Computed values

At the r²SCAN+rVV10 level, the initially bare rutile GeO$_2$(110) surface at HF coverage of 8.4 nm⁻² (in-plane supercell area: 1.07 nm2) (remark: sensitive to the slab's thickness) shows a N$_{broken}$ (back bonds, per cell) of 0.

According to r²SCAN+rVV10, Br/Rh(111) with 1.3 Br atoms nm⁻² adsorbed on the originally clean surface (in-plane supercell area: 0.75 nm2) (remark: its electronic state is in doubt; r2SCAN+rVV10's magnetism here may be an artefact) has a N$_{broken}$ (back bonds, per cell) of 0.

According to r²SCAN+rVV10, an otherwise bare Y$_2$O$_3$(111) slab in the bixbyite structure carrying 9.3 adsorbed HBr per nm² (in-plane supercell area: 1.94 nm2) (remark: a rebuilt layer, which a real surface needn't reach) has a N$_{broken}$ (back bonds, per cell) of 18.

At the r²SCAN+rVV10 level, hexagonal La$_2$O$_3$(0001), originally bare, after O-to-F substitution of 7.5 O per nm² at 2 F per replaced O (in-plane supercell area: 1.20 nm2) (remark: a rebuilt layer, which a real surface needn't reach) shows a N$_{broken}$ (back bonds, per cell) of 12.

According to r²SCAN+rVV10, fluorinated monoclinic ZrO$_2$(001), with 7.5 bridging F per nm², after replacing 2.8 O per nm² by 2 F each (in-plane supercell area: 1.07 nm2) (remark: a rebuilt layer, which a real surface needn't reach) has a N$_{broken}$ (back bonds, per cell) of 2.

At the r²SCAN+rVV10 level, rearranged a-Si$_3$N$_4$ with F and NH, after exchanging 1.7 N per nm² for 3 F each (in-plane supercell area: 1.16 nm2) (remark: a rebuilt layer, which a real surface needn't reach; one patch of a glass that a learned potential made) shows a N$_{broken}$ (back bonds, per cell) of 3.

According to r²SCAN+rVV10, the initially bare amorphous Al$_2$O$_3$ surface at an adsorbed HCl coverage of 14.4 nm⁻² (in-plane supercell area: 1.11 nm2) (remark: a rebuilt layer, which a real surface needn't reach; one patch of a glass that a learned potential made) has a N$_{broken}$ (back bonds, per cell) of 18.

At the r²SCAN+rVV10 level, α-quartz SiO2(10-10) with 7.6 vicinal silanols per nm², after replacing 5.3 OH per nm² by F (in-plane supercell area: 1.31 nm2) shows a N$_{broken}$ (back bonds, per cell) of 0.

At the r²SCAN+rVV10 level, H/Au(100) with 11.9 H atoms nm⁻² adsorbed on the originally clean surface (in-plane supercell area: 1.34 nm2) shows a N$_{broken}$ (back bonds, per cell) of 0.

According to r²SCAN+rVV10, GaN(0001), with three F for every four top Ga atoms, after replacing 1.9 N per nm² by 3 F each (1.05 nm² cell) (remark: the polar slab has an unscreened field) has a N$_{broken}$ (back bonds, per cell) of 0.

According to r²SCAN+rVV10, initially clean NiSi(010) (Pnma setting, b the shortest axis) after adsorption of 21.3 O/nm² (in-plane supercell area: 1.13 nm2) (remark: a rebuilt layer, which a real surface needn't reach; the starting surface has a lower form) has a N$_{broken}$ (back bonds, per cell) of 85.

According to r²SCAN+rVV10, a hydroxylated tetragonal SrTiO$_3$(001) surface with SrO termination in reconstructed form, carrying OH that bridge two Sr and lattice OH, after 3.3 HCl per nm² have adsorbed (in-plane supercell area: 1.21 nm2) (remark: a rebuilt layer, which a real surface needn't reach) has a N$_{broken}$ (back bonds, per cell) of 4.

At the r²SCAN+rVV10 level, bare NiAl(110) following fluorine adsorption, 17.3 × 10¹⁴ cm⁻² F added (in-plane supercell area: 0.92 nm2) (remark: a rebuilt layer, which a real surface needn't reach) shows a N$_{broken}$ (back bonds, per cell) of 45.